Calculated properties

Task: estimate the r2SCAN meta-GGA result for Mg₂PbSe₂Te (space group Immm, #71).
Answer: mean electron mass 0.32 electron masses

Task: estimate the HSE12s result for CTe2 (space group Pbcn) (remark: doubtful).
Answer: mean electron mass 0.73 electron masses

Q: What does rVV10 give for C₂H₇NS (space group Cc, #9)?
A: The mean electron mass is 1.09 electron masses.

Task: estimate the TASK result for IrPSb (space group P2₁/c, #14) (+0.8% biaxial strain parallel to (001)).
Answer: mean electron mass 1.36 electron masses

Q: What does LMBJ give for Cd3BeS2Te2 (space group Pmm2)?
A: The mean electron mass is 0.22 electron masses.

Task: estimate the DFT (PBEsol) result for CdCsLaSe₃ (space group Cmcm, #63).
Answer: mean electron mass 0.25 electron masses

Task: estimate the HSE06 hybrid DFT result for AlInS₆Zn₃ (space group R3, #146) (in the Zn₃InAlSe₆ lattice).
Answer: mean electron mass 0.23 electron masses

Q: What does MS0 give for AlCOY (space group R3̄m, #166) (-1.6% uniaxial strain parallel to [112̄0]) (remark: doubtful)?
A: The mean electron mass is 0.40 electron masses.

Task: estimate the rev-vdW-DF2 result for N₉P (space group R3̄, #148).
Answer: mean electron mass 2.07 electron masses

Task: estimate the DFT (PBEsol) result for Bi₃InS₆ (space group Cmc2₁, #36).
Answer: mean electron mass 0.61 electron masses

Q: What does r2SCAN meta-GGA give for monoclinic zinc tungstate (+1% biaxial strain parallel to (010))?
A: The mean electron mass is 1.59 electron masses.

Task: estimate the DFT-LDA result for CO₂ (carbon dioxide) (space group R3̄m, #166).
Answer: mean electron mass 1.15 electron masses

Task: estimate the r2SCAN meta-GGA result for Be₂Mg₃Se₂Te₃ (space group R3m, #160) (-2% biaxial strain parallel to (0001)).
Answer: mean electron mass 0.24 electron masses

Q: What does r2SCAN meta-GGA give for Al3Sc2In2N7 (space group I4/mmm) (+0.75% biaxial strain in the (001) plane)?
A: The mean electron mass is 0.36 electron masses.

Task: estimate the SCAN result for CaLi₂Nb₂O₇ (space group I4/mmm, #139).
Answer: mean electron mass 0.44 electron masses

Q: What does rVV10 give for Cl₃F₃GeSi (space group C2/m, #12) (at 2 GPa)?
A: The mean electron mass is 0.76 electron masses.

Task: estimate the r2SCAN+D3(BJ) result for C₇H₈S (space group P2₁, #4) (+3.6% equibiaxial strain in (010), other strain components zero).
Answer: mean electron mass 1.44 electron masses

Task: estimate the vdW-DF-C09 result for α-tungsten hexachloride (at 1.5 GPa) (remark: doubtful).
Answer: mean electron mass 0.99 electron masses

Q: What does HSE06 hybrid DFT give for LiSe₂Yb (space group R3̄m, #166)?
A: The mean electron mass is 0.40 electron masses.

Task: estimate the r2SCAN meta-GGA result for CdPbSeTe (space group P3m1, #156).
Answer: mean electron mass 0.37 electron masses

Task: estimate the AM05 result for Tl3WO3F3 (space group R3) (at 2 GPa).
Answer: mean electron mass 0.68 electron masses

Q: What does r2SCAN meta-GGA give for NiOs₂PdSn₄Ta₄ (space group I4̄, #82)?
A: The mean electron mass is 0.67 electron masses.

Q: What does HSE06+D3(BJ) give for C6H6N2O2Te (space group P-1) (+2% biaxial strain in the (001) plane, other dimensions held)?
A: The mean electron mass is 2.07 electron masses.

Task: estimate the rev-vdW-DF2 result for SnO (stannous oxide) (space group I4/m, #87).
Answer: mean electron mass 0.67 electron masses